1. Ca2Sb (P4/nmm, tetragonal), keeping the Y2Sb lattice: r²SCAN+SOC density of electronic states g(E) within roughly 0.2 eV on either side of the Fermi level 1.001 states/eV per atom
2. Cu3PdNi4 (R-3m): MACE-MPA-0 (machine-learned potential) volume per atom 11.9 Å³/atom